DFT results

| crystal | symmetry | case | theory | remark | result |
|---|---|---|---|---|---|
| 4H-silicon carbide | P6₃mc | substitutional Fe on the C site (Fe_C), 4H, k-site C, charge state +1, 1 unpaired spin, Fe displaced off the site, resembling an interstitial next to a vacancy | DFT (PBEsol) | from a small supercell, whose images affect the defect strongly | distance from Fe to C (the nearest C among the neighbors of Fe and of its starting site) 2.17 Å; stretching force constant between Fe and C (the nearest C among the neighbors of Fe and of its starting site) 4.4 eV/Å²; distance from Fe to C (the 2nd nearest C among the neighbors of Fe and of its starting site) 2.21 Å; stretching force constant between Fe and C (the 2nd nearest C among the neighbors of Fe and of its starting site) 3.1 eV/Å²; distance from Fe to C (the 3rd nearest C among the neighbors of Fe and of its starting site) 2.28 Å; stretching force constant between Fe and C (the 3rd nearest C among the neighbors of Fe and of its starting site) 2.5 eV/Å² |
| cubic yttrium oxide | Ia3̄ | Ca–N complex (Ca_Y–N_O), +1 charge state, spin-1/2, at the Y site with 6 O neighbors at an average distance of 2.28 Å, near-C1 symmetry | DD-PBE0 on HSE06 geometries | - | net spin on all the Ca atoms 0.02 electrons; net spin on all the N atoms 0.72 electrons; net spin on all the O atoms 0.24 electrons; net spin on all the Y atoms 0.02 electrons |
| SiH₃CH₃(a) → CH₃(a) + SiH₃(a) on Si-terminated NbSi₂(101̄2) with 3.9 adsorbed N(CH₃)₂ per nm² | - | 1.53 nm² surface supercell | RPBE//rev-vdW-DF2 | an adsorbed state may be short-lived; the surface itself rearranges; the layer rearranges into a higher form than its reference, and a lower one may exist; the reactant is unbound in this method, so this means little | activation barrier from the adsorbed reactant 2.94 eV |
| formation of CH₃COOH and SiH(OH)₂(SiH₃) from CH₃C(O)OOH and SiH₂(OH)(SiH₃) in aqueous solution | - | pure water as a continuum only, non-dissociated solutes at 1 mol/L | r2SCAN-D4/SMD//B3LYP-D4 | checked against only a few measurements | Gibbs energy of reaction at 25 °C -425.7 kJ/mol |